First-principles data

Calculations on cubic ZrN [Fm$\bar{3}$m, No. 225] (uniaxial strain ε$_{zz}$, z ⊥ (110), ε$_{xx}$ = ε$_{yy}$ = ε$_{xy}$ = 0) with DFT-r2SCAN (remark: past the first instability in r2SCAN) yield a volumetric strain at a tensile strain of 18% of 18.0 %, a volumetric strain at a tensile strain of 21% of 21.0 %, a volumetric strain at a tensile strain of 24% of 24.0 %, a volumetric strain at a tensile strain of 27% of 27.0 %, a volumetric strain at a tensile strain of 30% of 30.0 % and a volumetric strain at a tensile strain of 33% of 33.0 %.
With DFT-r2SCAN, we obtain for ordered Cd-for-In substitution (1 per 8 In sites) in InP [F$\bar{4}$3m, No. 216] (In$_7$CdP$_8$ (F$\bar{4}$3m), uncharged cell, pure shear stress on (111) along [11$\bar{2}$], other stresses zero) a change in volume when sheared to 42% strain of -6.1 % and a change in volume when sheared to 45.5% strain of -7.2 %.